DFT (r2SCAN) gives AgInSr6 (No. 139) (ε_[110] = +0.75%, uniaxial) a mean transverse strain of -0.222 %.